ordered Cd0.6Hg0.4Se0.4Te0.6(010) (space group No. 8) (4.5-Å-thick slab) was studied in PBEsol, where its ionization energy equals 5.36 eV.
Within r²SCAN, the (100) surface of RbAuS2 (space group Cmcm) (11.4 Å film) is found to have an ionization energy of 4.37 eV.
Within PBEsol, the (010) surface of SrCa4S5 (space group C2/m) (8.1 Å film) is found to have an ionization energy of 4.44 eV.
Within r²SCAN, the (010) surface of K2PbSn2Se4 (space group C2/m) (6.2 Å film) is found to have an ionization energy of 4.54 eV.